Formula & Symmetry & Case & Method & Result \\
\hline
NaAg₃ZrSe₂S₂ & Cmm2 & - & BLYP & bulk modulus B_0 24 GPa \\
titanium cobalt nickel silicide Ti₂Co₂NiSi₄ & P-3m1 & (11-20) face, 7.6 Å thick film & DFT-LDA & WF 4.36 eV \\
In2GaAlTe4 & I-42m & (100) surface, 12.4 Å film & N12 & valence band maximum below the vacuum level 4.80 eV \\
(010)-oriented Ca₅As₄P₄ surface & C2/m & 18.1 Å thick film & HSE06 hybrid DFT & valence band maximum below the vacuum level 4.04 eV \\